Simulation summary

Task: estimate the HSE06@PBE result for the (110) surface of chalcopyrite MgSiN2 (I-42d) (4.9 Å film).
Answer: calculated bandgap 3.2 eV
When bulk MgSiN2 (Pna21) is measured, the band gap is 5.6 eV (X-ray emission and absorption).

Task: estimate the PBE result for La4BiSb (I4mm).
Answer: D(E) averaged from about 0.4 eV below to about 0.4 eV above EF 1.229 states/eV per atom

Q: What does PBEsol give for a (010) slab of Sb4Se3Te3 (C2/m, No. 12) (slab thickness = 4.1 Å)?
A: The electron affinity is 3.7 eV.

Q: What does PBE+D3(BJ) give for a two-dimensional crystal of BiSbSe3 (R3m, No. 160) (2-layer stack) (remark: doubtful)?
A: The electron affinity is 5.0 eV.